| crystal | space group | method | remark | total magnetic moment per atom [μB/atom] |
|---|---|---|---|---|
| CsNiO2 | C2/m | DFT-r2SCAN | the magnetic order is undecided | 0.0 |
| Co3Rh2Pd | R32 | DFT-r2SCAN | - | 1.3 |
| NaFeCr4S8 | F-43m | DFT-HSE06 | - | 0.5 |
| BaZr3O4N2 | Cm | DFT-r2SCAN | - | 0.0 |
| ZrWO5 | Cc | r2SCAN+rVV10 | - | 0.0 |
| Li2VSiO5 | P4/nmm | r2SCAN+U | - | 0.0 |
| ordered SrLaFe4Ge1.5Si2.5 | P4mm | DFT-r2SCAN | - | 0.0 |
| TiP3N6 | P2_12_12 | r2SCAN+rVV10 | - | 0.0 |
| MgGeO2(OH)2 | Cm | HSE06+D3 | - | 0.0 |
| Co8BeAl5 | Cmmm | DFT-r2SCAN | the magnetic order is undecided | 0.0 |
| wurtzite BeSe | P63mc | r2SCAN+rVV10 | - | 0.0 |
| YB3O6 | Ibam | DFT-r2SCAN | - | 0.0 |
| BaAuInO4 | I4/mcm | DFT-r2SCAN | - | 0.0 |
| NaTcO(AsO4) | C2/c | DFT-r2SCAN | - | 0.4 |
| ordered Ba0.5Sr0.5I2 | P2_1/m | DFT-r2SCAN | - | 0.0 |
| Ag2MgO2 | Aem2 | DFT-r2SCAN | - | 0.0 |